Calculations on IrLaGe (space group P6₃/mmc) with mBEEF (remark: doubtful: it includes the strain energy of another functional's geometry) yield an E_f of -0.88 eV/atom. With DFT-LDA, we obtain for a freestanding sheet of PtCoSe₄ (space group P2/m) (layer number N = 1) an E_f of -0.13 eV/atom. Calculations on Pt₂Pd₃Yb (space group Cmmm) with SevenNet-0 (machine-learned potential) yield an E_f of -0.52 eV/atom. With PET-MAD-S 1.6 (machine-learned potential), we obtain for RbCl₂F (space group Cm) an E_f of -1.50 eV/atom. With r2SCAN+SOC, we obtain for InAu₂Zr₃ (space group P4/mmm) (remark: doubtful: it includes the strain energy of another functional's geometry) an E_f of -0.53 eV/atom. With DFT (r2SCAN), we obtain for Nb₂TaC₃ (space group P4/nmm) an E_f of -0.71 eV/atom. Calculations on manganese fluorotitanate (space group Fm3̄m) with hybrid DFT (HSE06) yield an E_f of -3.39 eV/atom. Calculations on CuNb₆As₂ (space group P6̄2m) with MS-PBEl yield an E_f of -0.32 eV/atom.